hexagonal MnS (space group P63mc, no. 186)
functional: DFT-r2SCAN
remark: not the ground state
net moment: 2.50 μB/atom

Ru4Ag2CuNi5 (space group Cm), Cm order with 33% unlike pairs
functional: DFT-PBEsol
net moment: 0.16 μB/atom